First-principles data

* silver(II) hexafluoroantimonate (space group P1̄, triclinic), (001) plane strained biaxially by -0.8%: LDA (remark: doubtful: the average over energy may be far from the value at the Fermi level itself, and can even change the other way) average DOS within approximately ±0.4 eV of the Fermi level 0.258 states/eV per atom